r²SCAN gives tetragonal LiCuH (P4/mmm, tetragonal) a formation energy of 0.06 eV/atom.
r²SCAN predicts that monoclinic Cd₂Sn₂P₃Sb (C2, monoclinic) (remark: without LO-TO splitting) has a highest zone-center phonon of 328 cm-1.